Computed values

| compound | space group | case | method | remark | result |
|---|---|---|---|---|---|
| Lu2Y2N3F3 | #6 | - | DFT (PBE) | - | enthalpy of formation -2.5 eV/atom |
| D024 TiNi3 | - | (0001) surface, 14.6-Å-thick slab | DFT (PBE) | - | E_surf 2.1 J m-2 |
| LiC | #71 | point defect B_C, 1 of 16 replaced | r2SCAN meta-GGA | - | cell parameter a 3.615 angstrom; length of lattice vector b 4.836 angstrom; lattice constant c 5.379 angstrom; mean dopant–nearest-neighbour distance 1.364 angstrom; relative change in volume per atom 1.212 % |
| Cd3SSeTe | #156 | point defect Te_S (q = 0), -1.5% biaxial epitaxial strain on (0001) (ordered-phase indexing), 24-atom simulation cell | r²SCAN+D4 | - | theoretical maximum bandgap in the neighbourhood of the Fermi energy 0.572 eV; theoretical E_gap (HOMO-LUMO) 0.572 eV |
| Pt2Ni6GeSi3 | #6 | - | DFT (PBEsol) | - | cell parameter a 5.307 angstrom; length of lattice vector b 3.738 angstrom; lattice constant c 7.195 angstrom |
| zincblende BSb | - | (110) surface, 9.2-Å-thick slab | r2SCAN meta-GGA | doubtful | theoretical direct gap Eg,dir 1.194 eV |
| Hf2ZrS4Se2 | #12 | freestanding sheet, number of layers: 2 | r2SCAN meta-GGA | doubtful | CBM effective mass 0.48 mₑ |
| ZrTiP2Cl2 | Pm | sheet, 2 layers | DFT-LDA | doubtful | electron affinity 5.3 eV |
| Pt3Hg | #221 | - | r²SCAN+rVV10 | - | near-Fermi-level density of states (DOS, window half-width ≈ 0.2 eV) 0.958 states/eV per atom; mean Fermi speed 4.000 10⁵ m/s |
| CoPtGe2 | #31 | (100) surface, 5.4-Å-thick slab | r²SCAN+rVV10 | doubtful: it includes the strain energy of another functional's geometry | E_surf 1.8 J m-2 |
| S-MgCuAl2 | - | (001) surface, 10.7-Å-thick slab | PBE+D3(BJ) | doubtful: it includes the strain energy of another functional's geometry | E_surf 1.8 J m-2 |
| Si3CGe2 | #119 | - | DFT (PBEsol) | - | near-Fermi-level density of states (DOS, window half-width ≈ 0.4 eV) 0.131 states/eV per atom |